Computed values

Within r2SCAN+rVV10, charge-compensated Sc-doped tetragonal Hf<sub>0.5</sub>Zr<sub>0.5</sub>O<sub>2</sub> (P42/nmc) with Sc on 6.25% of cation sites and vacancies on 1.56% of O sites (polar-phase (001) in-plane lattice, ε<sub>∥</sub> = -3%, this phase in its lowest-energy epitaxial orientation, single quasirandom Hf<sub>15</sub>Zr<sub>15</sub>Sc<sub>2</sub>O<sub>63</sub> supercell) (remark: not checked against measurements) is found to have a min(a<sub>pc</sub>, b<sub>pc</sub>, c<sub>pc</sub>) of 4.889 Å, an intermediate-length cell edge in the pseudocubic setting of 5.084 Å and a longest pseudocubic lattice parameter of 5.208 Å.
P42/nmc tetragonal ZrO<sub>2</sub> containing 6.25% silicon on the metal sites (polar-phase (001) in-plane lattice, ε<sub>∥</sub> = 0%, this phase in its lowest-energy epitaxial orientation, single quasirandom Zr<sub>30</sub>Si<sub>2</sub>O<sub>64</sub> supercell) was studied in r2SCAN+rVV10 (remark: not checked against measurements; the tetragonal cell is distorted, and is tetragonal only on average), where its min(a<sub>pc</sub>, b<sub>pc</sub>, c<sub>pc</sub>) equals 5.049 Å, its intermediate-length cell edge in the pseudocubic setting equals 5.056 Å and its longest pseudocubic lattice parameter equals 5.306 Å.
polar orthorhombic (Pca21) Hf<sub>0.5</sub>Zr<sub>0.5</sub>O<sub>2</sub> with Ga on 6.25% of the cation sites and compensating vacancies on 1.56% of the O sites (polar-phase (001) in-plane lattice, ε<sub>∥</sub> = 0%, this phase in its lowest-energy epitaxial orientation, single quasirandom Hf<sub>15</sub>Zr<sub>15</sub>Ga<sub>2</sub>O<sub>63</sub> supercell) was studied in PBEsol (remark: not checked against measurements), where its min(a<sub>pc</sub>, b<sub>pc</sub>, c<sub>pc</sub>) equals 5.023 Å, its intermediate-length cell edge in the pseudocubic setting equals 5.054 Å and its longest pseudocubic lattice parameter equals 5.235 Å.
Within LDA, HfO<sub>2</sub>:Al (12.5 cat%) in the monoclinic P21/c phase with compensating V_O on 3.12% of sites (polar-phase (001) in-plane lattice, ε<sub>∥</sub> = -2%, this phase in its lowest-energy epitaxial orientation, single quasirandom Hf<sub>28</sub>Al<sub>4</sub>O<sub>62</sub> supercell) (remark: not checked against measurements) is found to have a min(a<sub>pc</sub>, b<sub>pc</sub>, c<sub>pc</sub>) of 4.838 Å, an intermediate-length cell edge in the pseudocubic setting of 5.079 Å and a longest pseudocubic lattice parameter of 5.214 Å.